First-principles data

A sheet of monoclinic USb$_{2}$O$_{6}$ (No. 12) (1L) was studied in HSE06+D3(BJ), where its calculated electronic band gap equals 3.79 eV.